Calculated properties

amorphous form of InGaZnO4, O atom (bonded to 1 In, 2 Ga and 1 Zn; to 2 Ga and 1 Zn without the defect; 3.25 Å from the defect) at an O vacancy (charge +2; the missing O was bonded to 1 In, 2 Ga and 1 Zn; nearest metals In at 2.3 Å, Zn at 2.3 Å, Ga at 2.4 Å, Ga at 2.7 Å and Ga at 2.9 Å) by LAK on r2SCAN geometries (remark: such values missed their lab check; a learned potential made the glass; includes a lasting rearrangement of the glass) => ¹⁷O NMR quadrupolar coupling parameter C_Q 2.42 MHz